When monoclinic Bi2MgO4 (C2/m, no. 12) is calculated with hybrid DFT (HSE06), the volume is 14.6 Å³ per atom.